Computed values

HSE06+D3 gives TiZr$_3$SSe$_7$ (space group P3m1) ((0001) biaxial strain, ε = +1%) a volume per atom of 25 Å3/atom.
N12 gives MgCd2O3 (space group Immm) (on the lattice of MgZn2O3) a computed electronic band gap of 1.2 eV.
MACE-MPA-0+D3(BJ) (machine-learned potential) gives YHOSe (space group P2$_1$/m) ((001) biaxial strain, ε = -3%) (remark: without LO-TO splitting) a highest Γ-point phonon frequency of 3337 cm-1.
PET-OMAD-S (machine-learned potential) gives In4BiP3 (space group P-43m) a ΔH$_f$ of -0.1 eV atom⁻¹.
PET-OMat-S (machine-learned potential) predicts that SrAu2GeSn (space group Imm2) has a G$_{VRH}$ of 14.18 GPa, a Young's modulus (Voigt–Reuss–Hill average) of 39.22 GPa, a Poisson's ratio (Hill) of 0.383, a polycrystalline longitudinal elastic wave velocity v$_l$ of 2.839 km s⁻¹, a shear sound speed (polycrystalline) of 1.235 km s⁻¹ and a Debye temperature from elastic constants of 143.9 K.
PBEsol predicts that CsLiSO$_4$ (space group F-43m) has a G$_{VRH}$ of 19.30 GPa, a Young's modulus (Voigt–Reuss–Hill average) of 50.02 GPa, an elastic tensor component C$_{11}$ of 58.95 GPa, an elastic tensor component C$_{12}$ of 31.86 GPa and an elastic tensor component C$_{44}$ of 24.46 GPa.
PBEsol predicts that Al$_5$P$_3$BiSb (space group R3m) has a ΔH$_f$ of -0.3 eV atom⁻¹.
SCAN+rVV10 gives LaMn$_2$AlGaC (space group P4mm) a volume per atom of 16 Å3/atom.
PBEsol predicts that ordered Cd$_{0.75}$Zn$_{0.25}$S (space group P-43m) (at 6 gigapascals) has a volume per atom of 22 Å3/atom.
r2SCAN+rVV10 gives FePd$_2$Cu (space group P4/mmm) (uniaxial strain ε = +0.75% along [001]) a volume per atom of 13 Å3/atom.
r2SCAN gives FrCsPb$_2$F$_6$ (space group Fm-3m) ((111) biaxial strain, ε = -0.8%) a volume per atom of 23 Å3/atom.
r2SCAN predicts that InAlPAs (space group Pmm2) (+1.5% uniaxial strain along [001]) has a computed electronic band gap of 1.3 eV.